At the GGA-PBEsol level, BiMgReSb [I4/mmm, tetragonal] (under 1 GPa pressure) shows a density of states within about 0.2 eV of the Fermi level of 0.787 states/eV per atom.
At the GGA-PBEsol level, AlRh4Ti3 [Im-3m, cubic] shows a density of states within about 0.2 eV of the Fermi level of 1.192 states/eV per atom.
At the LDA level, CNNbW [Pmm2, orthorhombic] shows a density of states within about 0.2 eV of the Fermi level of 0.121 states/eV per atom.
According to LDA, CGePbSn [Pmm2, orthorhombic] has a density of states within about 0.2 eV of the Fermi level of 0.268 states/eV per atom and a mean Fermi velocity of 6.414 10⁵ m/s.
At the GGA-PBEsol level, TaNbC [P3m1] shows a density of states within about 0.2 eV of the Fermi level of 0.304 states/eV per atom, a mean Fermi velocity of 3.455 10⁵ m/s, a Drude plasma energy (mean over directions) of 3.006 eV, a Drude plasma energy (in the basal plane) of 2.911 eV, a resistivity times mean free path, ρλ (mean over directions) of 26.86 10⁻¹⁶ Ω m² and a resistivity times mean free path, ρλ (in the basal plane) of 28.30 10⁻¹⁶ Ω m².
At the GGA-PBE level, Co9Rh [Amm2, orthorhombic] shows a density of states within about 0.2 eV of the Fermi level of 0.892 states/eV per atom, a spin polarisation near the Fermi level of -62.75 % and a largest spin moment on one atom of 1.769 μB.
According to vdW-DF-cx, AgAuB2C2 [P-3m1, trigonal] has a density of states within about 0.2 eV of the Fermi level of 0.239 states/eV per atom.
At the LDA (VWN) level, fcc H3La (-0.5% strain applied along the [110] axis) (remark: doubtful) shows a density of states within about 0.2 eV of the Fermi level of 0.036 states/eV per atom.
At the GGA-PBEsol level, HfSiTe [P4/nmm, tetragonal] shows a density of states within about 0.2 eV of the Fermi level of 0.160 states/eV per atom.
According to GGA-PBE, NiCu [R-3m] (on the lattice of IrCu) (remark: doubtful) has a density of states within about 0.2 eV of the Fermi level of 1.110 states/eV per atom and a spin polarisation near the Fermi level of -49.85 %.
At the TPSS level, ordered Ge0.2Sn0.8 [R-3m, rhombohedral] (remark: doubtful) shows a density of states within about 0.2 eV of the Fermi level of 0.070 states/eV per atom.
According to r²SCAN, CGe2Si2Sn [I-4m2, tetragonal] has a density of states within about 0.2 eV of the Fermi level of 0.204 states/eV per atom.